Calculated properties

Compound	Space group	Case	Functional	Remark	Result
ScPd2Ga	Fm-3m	dilute Nb solute	DFT-r2SCAN	it replaces Sc	solution energy at the solubility limit 0.81 eV; change in volume on solute incorporation -1.1 Å³ per solute atom
strontium bismuth vanadium oxide Sr2BiV3O11	P-1, #2	hole self-trapping	DFT-r2SCAN	-	trapping energy 0.57 eV; energy level above the valence band maximum 1.42 eV; distortion energy E_dist 0.85 eV
radium strontium selenide Ra2SrSe3	P-3m1, #164	Li(Sr), growth conditions giving the lowest defect formation energy	r²SCAN+rVV10 with HSE06 band edges	further charges may be stable	formation energy for EF in the middle of the band gap 0.73 eV
Zr3Zn intermetallic	Pm-3n, #223	(100)-oriented surface, Zr2Zn-terminated, with Zr beneath	DFT-r2SCAN	-	work function Φ 3.96 eV
monoclinic ZrO2	P21/c	Nb on Zr's site next to interstitial O	PBE0	Nb_Zr–O_i(+1) is lower with its parts further apart	binding energy Eb (positive means attraction) for (Nb(Zr)-O(i))^+ from Nb(Zr)^+ + O(i)^0 -0.18 eV
LuNi4Cd	F-43m	(110) surface, ending in half a plane of Ni over LuNi2Cd	DFT-r2SCAN	-	Δz of surface Ni (positive away from the slab center) -0.24 Å
calcium copper zinc arsenide Ca3Cu2Zn2As4	P-3m1, #164	Va(Ca), Wyck. 2c, x/a = 0, y/b = 0, z/c = 0.27	DFT-HSE06	-	acceptor ionization energy (0/-) 0.00 eV; E_CBM - E(0/-) 0.67 eV; E(-/2-) - E_VBM 0.04 eV; E_CBM - E(-/2-) 0.63 eV
calcium pentafluoroaluminate(10-4) surface	P21/c, #14	terminated by 2 F, with CaAlF beneath, from the bulk band edges	DFT-HSE06	-	ionization energy 9.88 eV
Pt3Ga intermetallic	I4/mcm, #140	(110)-oriented surface, terminated by half a layer of Pt, with Pt beneath	DFT-r2SCAN	-	Δz of surface Pt (positive away from the slab center) -0.28 Å
ytterbium rhodium germanide YbRh2Ge2	I4/mmm, #139	(001)-oriented surface, terminated by half a layer of Yb, with Ge beneath	DFT-r2SCAN	-	Δz of surface Yb (positive away from the slab center) -0.45 Å
β-gallium(III) oxide	-	Ca(Ga)–N(O)	PBE0	-	metastable acceptor ionization energy (0/-) 2.58 eV
Ta2W2O11	R-3m	-	r²SCAN+rVV10	-	cohesive energy including spin-orbit coupling 6.85 eV atom⁻¹